Ga(OH)2F (space group P-1) by vdW-DF3-opt2 -> density 4.00 g/cm³, energy above competing phases 17 meV/atom
Nb2Sn2O7 (space group P1, triclinic), (100) slab by r²SCAN+rVV10 -> surface energy 0.50 J/m2
PdK2Cs2Te2Cl2 (space group Cmmm, orthorhombic) by r²SCAN+rVV10 -> density 4.36 g/cm³, cohesive energy 3.26 eV/atom
Ca18OsO19 (space group R-3) by r²SCAN -> bulk modulus 122 GPa
AgInGeSe2S2 (space group C2) by r²SCAN -> bulk modulus 32 GPa
β-NaBH4 (space group P4_2/nmc, tetragonal) by r²SCAN+rVV10 -> density 1.20 g/cm³, energy above competing phases -85 meV/atom, cohesive energy 3.19 eV/atom [experiment: NaBH4 (Fm-3m): density 1.07 g/cm³]
Nb2Hf3La2N7 (space group Pm, monoclinic) by r²SCAN -> bulk modulus 222 GPa
In4Ga8O23As2 (space group P321, trigonal) by r²SCAN+rVV10 -> density 6.15 g/cm³, energy above competing phases 109 meV/atom, cohesive energy 4.73 eV/atom